TiNbSe in P4/nmm, tetragonal by r2SCAN+D3(BJ) → E_f -0.87 eV/atom
ordered Ta0.5Nb0.5Mo6 in R-3, rhombohedral by HSE06 (remark: doubtful: it includes the strain energy of another functional's geometry) → E_f -0.05 eV/atom
CoIrCu4In6 in C2/m, monoclinic by HSE06 → E_f 0.04 eV/atom
ordered Cd0.75Hg0.25S in Pm-3m, cubic by RPA@r2SCAN → E_f -0.60 eV/atom
La3BiIn4O12 in Pm, monoclinic by LDA → E_f -2.44 eV/atom
PbClBr in Pnma, orthorhombic by r²SCAN → E_f -1.31 eV/atom
BaPtBi in P63/mmc, hexagonal by PET-MAD-S 1.6 (machine-learned potential) → E_f -0.88 eV/atom
Pd3CuIn2 in P4/mmm, tetragonal by GGA-PBEsol → E_f -0.41 eV/atom
YPt2Cu in I4/mmm, tetragonal by MS-PBEl (remark: doubtful: it includes the strain energy of another functional's geometry) → E_f -0.73 eV/atom
ordered Ta2Se1.5S1.5 in Pm, monoclinic by GGA-PBEsol → E_f -0.95 eV/atom
Fr2TlRhF6 in Fm-3m, cubic by HSE06 → E_f -2.29 eV/atom
Y4PdNi in C2/c by PET-OMat-S (machine-learned potential) → E_f -0.41 eV/atom